Simulation summary

GaFe2B2 in Pmmn
functional: DFT (r2SCAN)
energy of the cheapest swap of two unlike atoms: 1.19 eV

chalcopyrite BeSnAs2 in I-42d, elements: metals
functional: r²SCAN+rVV10
energy of the cheapest swap of two unlike atoms: 0.95 eV